HfSiO4 in I41/amd, La on Hf's site, net spin 1 μB at charge 0 and 0 μB at charge -1 / DD-r2SCAN (remark: such values missed their lab check) / PL FWHM (0 K, electron capture, initial charge 0) 0.64 eV
Si(100)-p(2×2) (clean, buckled dimers), N atom (in C2H6N; bonded to 2 C, and to Si of the surface) of the adsorbed product of the step Ti(NMe2)4 → Ti(NMe2)3* + NMe2*, adsorption density 0.85 nm⁻² / r2SCAN ΔSCF on r2SCAN+rVV10 geometries (remark: not checked against measurements; the product may have lower forms) / N 1s core-level shift (CLS) referenced to N bonded to 2 C and Ti in a free Ti(NMe2)4 molecule 0.50 eV / initial-state part of the N 1s shift (relative to N bonded to 2 C and Ti in gaseous Ti(NMe2)4) 1.80 eV / final-state (screening) part of the N 1s shift (relative to N bonded to 2 C and Ti in gaseous Ti(NMe2)4) -1.30 eV
single Mn adatom at a close-packed step of Al(100) / RPBE (remark: the adatom is metastable, as it's lower once it enters or rearranges the surface) / adatom energy at the step bottom relative to the terrace -0.252 eV
bare (110)-oriented tantalum surface, C atom (in C6H18HfN3; bonded to 3 H and N; C-N 1.47 Å; one of 5 alike) of the adsorbed product of the step Hf(NMe2)4 → Hf(NMe2)3* + NMe2*, adsorption density 0.81 nm⁻² / PBEsol ΔSCF on r2SCAN+rVV10 geometries (remark: not checked against measurements; the product may have lower forms) / core-level C 1s binding-energy shift (relative to C bonded to 3 H and N in gaseous Hf(NMe2)4, a mean over 8 such atoms, after adding the adsorbate-free surface's work function) -0.42 eV
a single P adatom on Ru(10-10) / DFT (PBEsol) / nearest-neighbour distance to Ru at the saddle point for the most facile hop 2.24 angstrom / transition-state height above the clean surface's topmost atom, for the lowest-barrier hop 1.37 angstrom / Bader partial charge at the lowest-barrier hop's transition state -0.15 e / abs(m_s) of the adatom from Hirshfeld partitioning, saddle point of the lowest-barrier hop 0.00 Bohr magnetons
hydrolytic breaking of the Si-Si bond by aqueous acid (H3O⁺) in silicon modeled as the cluster Si(SiH3)2F-SiH3, 3 extra explicit H2O, [etchant] = 1 M, associative pathway / ωB97M-V/SMD//B3LYP-D4 (remark: this method missed its lab check; probably too high, as the hydronium must stay beside the bond) / Gibbs free energy of association of the separated reactants into the reactant complex at 25 °C 36.4 kJ mol⁻¹ / Gibbs free energy of TS2 (Si–Si cleavage with 2 H transfers) relative to the separated reactants at 25 °C 166.4 kJ mol⁻¹ / Gibbs free energy of the product complex relative to the separated reactants at 25 °C -45.8 kJ mol⁻¹
reaction HfCp2Cl* → HfCp2* + Cl* on Hf/N-terminated HfN(100) / r2SCAN+rVV10//rev-vdW-DF2 (remark: this method puts whole depositions too far uphill) / reaction energy with each species adsorbed separately 0.07 eV
the aqueous equilibrium [Ag(C2HO4)(H2O)2] ⇌ [Ag(C2O4)(H2O)2]⁻ + H⁺, ligand, in any protonation state: oxalate / ωB97M-V/SMD//B3LYP-D4 with 12 explicit outer waters plus a DLPNO-CCSD(T) correction found without them (remark: the same calculation in ωB97M-V/SMD missed its lab check; the method's mean absolute error on like measurements is 1.9 log units) / dissociation constant (pKa, 25 °C) 3.2